First-principles data

[PBEsol] SiO2 (amorphous, surface OH: 4.1 nm⁻²), band of the antisymmetric Si-O stretch of O bonded to C and Si (mixed with the O-C stretch of CH3 bonded to O; one mode per cell) at the reacting site after the step O-H* + SiPh(OMe)3 → O-SiPh(OMe)2* + MeOH, supercell cross-section 1.5 nm² (remark: such values missed their lab check in r2SCAN+rVV10; one small patch, and a learned potential made the glass; the product may have lower forms): ω_harm = 818 cm⁻¹